Computed values

According to r2SCAN+rVV10, the Fm-3m yttrium dihydride (111)/P21/m hafnium tritelluride (001) interface has a work of separation of 1.11 J/m², a shortest distance across of 2.84 Å and a contact potential of -2.12 eV.
At the r2SCAN+rVV10 with HSE06 band edges level, I4/mmm molybdenum disilicide (001)/P212121 germanium difluoride (011) (remark: this method failed a lab check: a barrier's change between two metals on one substrate) shows an electron barrier of 2.99 eV and a hole barrier of 2.15 eV.